DFT results

RhPt₃Ge₄ (space group Pm) was studied in r²SCAN, where its interband ε2 at 0.5 eV equals 22, its interband ε2 at 0.75 eV equals 16, its interband ε2 at 1 eV equals 17, its interband ε2 at 1.25 eV equals 16, its interband ε2 at 1.5 eV equals 19 and its interband ε2 at 2 eV equals 18.
AgZn₄Al₇ (space group P3̄m1) was studied in r²SCAN, where its interband ε2 at 3 eV equals 9.7 and its interband ε2 at 5 eV equals 2.0.
Within r²SCAN, HfNi₂Cu (space group Pmmn) is found to have an interband ε2 at 0.5 eV of 32, an interband ε2 at 0.75 eV of 35, an interband ε2 at 1 eV of 31, an interband ε2 at 1.25 eV of 32, an interband ε2 at 1.5 eV of 24 and an interband ε2 at 2 eV of 22.
Within r2SCAN+rVV10, BaSr₂As₆ (space group Cmmm) is found to have an interband ε2 at 0.5 eV of 73, an interband ε2 at 0.75 eV of 27, an interband ε2 at 1 eV of 16, an interband ε2 at 1.25 eV of 14, an interband ε2 at 1.5 eV of 9.7 and an interband ε2 at 2 eV of 7.6.
Within r²SCAN, MgZr₃Tc₂ (space group P4/mmm) is found to have an interband ε2 at 0.5 eV of 52, an interband ε2 at 0.75 eV of 25, an interband ε2 at 1 eV of 20, an interband ε2 at 1.25 eV of 20, an interband ε2 at 1.5 eV of 23 and an interband ε2 at 2 eV of 26.
Within r²SCAN, RuCuZnGa (space group Pmmm) is found to have an interband ε2 at 0.5 eV of 23, an interband ε2 at 0.75 eV of 22, an interband ε2 at 1 eV of 23, an interband ε2 at 1.25 eV of 17, an interband ε2 at 1.5 eV of 13 and an interband ε2 at 2 eV of 9.0.
Sc₄GeS₂ (space group Cmcm) was studied in r²SCAN, where its interband ε2 at 3 eV equals 9.3 and its interband ε2 at 5 eV equals 7.0.
Nb2RuB2 (space group Immm) was studied in r²SCAN, where its interband ε2 at 0.5 eV equals 92, its interband ε2 at 0.75 eV equals 62, its interband ε2 at 1 eV equals 43, its interband ε2 at 1.25 eV equals 31, its interband ε2 at 1.5 eV equals 25 and its interband ε2 at 2 eV equals 21.
ZrNiAuAl (space group P6₃mc) was studied in r²SCAN, where its interband ε2 at 0.5 eV equals 13, its interband ε2 at 0.75 eV equals 27, its interband ε2 at 1 eV equals 33, its interband ε2 at 1.25 eV equals 21, its interband ε2 at 1.5 eV equals 13 and its interband ε2 at 2 eV equals 15.
Within r²SCAN, Sr₂Cu₄ZnGe₃ (space group P4̄m2) is found to have an interband ε2 at 0.5 eV of 71, an interband ε2 at 0.75 eV of 34, an interband ε2 at 1 eV of 29, an interband ε2 at 1.25 eV of 21, an interband ε2 at 1.5 eV of 19 and an interband ε2 at 2 eV of 13.
Within r²SCAN, La₂RhPt₃Al₄ (space group P4̄m2) is found to have an interband ε2 at 0.5 eV of 70, an interband ε2 at 0.75 eV of 56, an interband ε2 at 1 eV of 39, an interband ε2 at 1.25 eV of 29, an interband ε2 at 1.5 eV of 20 and an interband ε2 at 2 eV of 13.
Within r²SCAN, Hf₄Co₂AsP (space group Pm) is found to have an interband ε2 at 0.5 eV of 47, an interband ε2 at 0.75 eV of 33, an interband ε2 at 1 eV of 31, an interband ε2 at 1.25 eV of 25, an interband ε2 at 1.5 eV of 20 and an interband ε2 at 2 eV of 16.